Calculated properties

## La2Sr2O2S3 (No. 12)
r2SCAN results
mean first-shell distance at the La site: 2.171 Å

## La4N2S2Se (No. 12)
HSE06 results
mean first-shell distance at the La site: 2.400 Å